Calculated properties

HSE06 hybrid DFT predicts that the point defect N_O in ferroelectric orthorhombic hafnia (charge +2, spin 1/2, on the O site with 3 Hf at a mean 2.10 Å, about C1 symmetry, nucleus: Hf with 7 O at 2.03 to 2.42 Å, 3.22 Å from the atom with the most spin) (remark: the electron may be partly the host's own; the isotropic part lacks core polarization) has a principal component of A(¹⁷⁷Hf) with the smallest absolute value of 16.1 MHz, an intermediate-magnitude principal value of the ¹⁷⁷Hf hyperfine tensor of 16.3 MHz and a largest-magnitude principal value of the ¹⁷⁷Hf hyperfine tensor of 22.4 MHz.
HSE06 hybrid DFT predicts that a vacancy of O next to interstitial H in HfSiO4 (I41/amd) (charge -2, spin 1/2, about C1 symmetry, nucleus: Hf with 1 H at 2.02 Å and 7 O at 2.09 to 2.33 Å, 3.13 Å from the atom with the most spin) (remark: hardly checked against measurements for such a metal; the orbital term is left out, and may be large; the isotropic part lacks core polarization) has a principal component of A(¹⁷⁷Hf) with the smallest absolute value of 61.6 MHz, an intermediate-magnitude principal value of the ¹⁷⁷Hf hyperfine tensor of 66.9 MHz and a largest-magnitude principal value of the ¹⁷⁷Hf hyperfine tensor of 87.4 MHz.
HSE06 hybrid DFT predicts that F on O's site next to interstitial H in HfZrO4 (Pc) (polar orthorhombic phase, Hf and Zr in alternate (001) planes, charge +1, spin 1/2, on the O site with 1 Hf and 2 Zr at a mean 2.11 Å, about C1 symmetry, nucleus: Hf with 7 O at 2.04 to 2.27 Å, 3.22 Å from the atom with the most spin) (remark: hardly checked against measurements for such a metal; this charge is never the stable one; the isotropic part lacks core polarization) has a principal component of A(¹⁷⁷Hf) with the smallest absolute value of -1.50 MHz, an intermediate-magnitude principal value of the ¹⁷⁷Hf hyperfine tensor of -9.88 MHz and a largest-magnitude principal value of the ¹⁷⁷Hf hyperfine tensor of -12.4 MHz.